Compound & Space group & System & Functional & Remark & Result & measured \\
\hline
HfZrTi2N4 & P4/mmm & - & GGA-PBEsol & - & frequency of the lowest Γ-point optical mode (negative values denote imaginary frequencies) 119.8 cm⁻¹; ab-plane electron-phonon resistivity at 300 K 20.86 μΩ cm; c-axis electron-phonon resistivity at 300 K 19.44 μΩ cm; electron-phonon coupling strength λ 0.866; electronic MFP λ$_{e}$ (T = 300 K) 3.486 nm & - \\
ScYAl2N4 & R3m & - & RPBE & - & theoretical E$_{gap}$ 0.44 eV & - \\
A15 Mo$_{3}$Ga & - & - & r²SCAN & - & theoretical E$_{gap}$ 0.00 eV & band gap 0 eV (A15, a metal, no gap) \\
In2 Sn1 & Fm$\bar{3}$m & - & DFT-LDA & - & mean atomic volume 29.1 Å³ per atom & - \\
As1 B1 Ga1 N1 & P$\bar{6}$m2 & +1% biaxial strain in the (0001) plane, other dimensions held & PBE+D3(BJ) & - & nearest-neighbor distance averaged over all atoms 1.921 Å; minimum first-shell coordination distance d$_{min}$ of N 1.921 Å; d$_{max}$ from N to its first coordination shell 1.921 Å & - \\
α-Al & - & at 5 GPa & GGA-PBEsol & - & a-axis length 3.942 Å; D$_{calc}$ 2.925 g cm⁻³; nearest-neighbor distance averaged over all atoms 2.788 Å; minimum first-shell coordination distance d$_{min}$ of Al 2.788 Å; d$_{max}$ from Al to its first coordination shell 2.788 Å; relative volume change -5.203 % & Al (Fm-3m) at ambient pressure: a = 4.05 Å; Al (fcc, Fm-3m) at ambient pressure: density 2.7 g/cm³ \\
ScMg & Pm-3m & on the lattice of ScAg & r²SCAN & - & electron-phonon coupling strength λ 0.334; electronic MFP λ$_{e}$ (T = 300 K) 4.713 nm & - \\
Mg3Sb2 & P-3m1 & -1.5% uniaxial strain along [11-20] & GGA-PBEsol & - & mean transverse normal strain 0.489 % & - \\
D022 TiAl3 & I4/mmm & - & GGA-PBEsol & - & density of states N(E) averaged over approximately E$_{F}$ ± 0.4 eV 0.443 states/eV per atom; shear modulus (VRH average) 92.53 GPa; VRH Young's modulus 217.5 GPa; C11 201.4 GPa; C12 91.10 GPa; C13 47.72 GPa & shear modulus 93 GPa (tI8, polycrystal, average of single-crystal constants), Young's modulus 220 GPa (nanoindentation), C11 217.7 GPa (tetragonal, single crystal), C12 57.7 GPa (tetragonal, single crystal), C13 45.5 GPa (tetragonal, single crystal) \\
fluorite-type AuGa$_{2}$ & - & - & PBE+D3 & without LO-TO splitting & highest-frequency Γ mode without LO–TO splitting 153 cm⁻¹ & - \\
Al2 Ga1 N1 Sb2 & Cm & - & DFT-LDA & - & theoretical E$_{gap}$ 0.00 eV & - \\
A-La$_{2}$O$_{3}$ & - & -1.2% uniaxial strain along [0001] & PBE0@PBE & - & theoretical lowest direct band-gap energy E$_{dir}$ 6.563 eV & La2O3 (C-form, Ia-3): optical gap 5.6 eV (film, onset of strong absorption, UV absorption edge) \\
T2-MgAl2C2 & P-3m1 & +1.6% biaxial strain in the (11-20) plane & LDA (VWN) & - & m$_{e}$* 0.36 mₑ & - \\
rutile SnO$_{2}$ & - & started as rutile & HSE & - & theoretical E$_{gap}$ 2.69 eV & band gap 3.6 eV (tetragonal) \\
Al1 Co2 Nb1 & P4/mmm & - & GGA-PBEsol & - & bulk resistivity × MFP, directional mean 8.118 10⁻¹⁶ Ω m²; ρλ perpendicular to the c-axis 8.068 10⁻¹⁶ Ω m²; c-axis resistivity scaling figure of merit (ρ$_{0λ}$) 8.219 10⁻¹⁶ Ω m²; Poisson's ratio ν$_{H}$ in the Hill approximation 0.294; longitudinal acoustic velocity (polycrystalline average) 6.582 km s⁻¹; transverse wave speed c$_{T}$ in a polycrystalline solid 3.556 km s⁻¹ & - \\
ordered AlP$_{0.5}$As$_{0.5}$ & P3m1 & -2.4% biaxial strain in the (11-20) plane & PET-OMat-S+D3(BJ) (machine-learned potential) & - & mean atomic volume 20.8 Å³ per atom & - \\
ordered Sr$_{0.5}$Ca$_{0.5}$O & P4/mmm & - & GGA-PBEsol & - & D$_{calc}$ 4.309 g cm⁻³; nearest-neighbor distance averaged over all atoms 2.486 Å; average bond length from Sr to its 6 closest atoms 2.487 Å; average bond length from Ca to its 6 closest atoms 2.487 Å & - \\
Cs3RbF4 & Pm-3m & - & GGA-PBE & - & enthalpy of mixing ΔH$_{mix}$ from the Fm$\bar{3}$m end members CsF and RbF 10.53 meV atom⁻¹ & - \\
L12 CuPt3 & Pm-3m & - & MEAM (force field) & - & mixing energy relative to Pt and Cu in the Fm$\bar{3}$m structure -139.2 meV atom⁻¹ & - \\
Na1 Sr1 & Pm$\bar{3}$m & - & PBEsol+D3(BJ) & - & density of states N(E) averaged over approximately E$_{F}$ ± 0.2 eV 0.778 states/eV per atom; Fermi-surface average of v$_{F}$ 5.844 10⁵ m/s; direction-averaged ω$_{p}$ 4.438 eV; bulk resistivity × MFP, directional mean 16.29 10⁻¹⁶ Ω m² & - \\
N1 Ru1 Ta1 & P4/nmm & - & GGA-PBEsol & - & bulk elastic modulus 320 GPa & - \\
layered α-LiAlO$_{2}$ & - & +1.12% shear strain between [0001] and [1-100] & DFT-LDA & - & theoretical E$_{gap}$ 6.37 eV & - \\
AlBPSb & P3m1 & - & PET-MAD-S 1.6 (machine-learned potential) & - & frequency of the lowest Γ-point optical mode (negative values denote imaginary frequencies) 99.34 cm⁻¹ & - \\
OsAsS & P21/c & on the lattice of FeAsS & GLLB-SC & - & theoretical lowest direct band-gap energy E$_{dir}$ 2.269 eV & - \\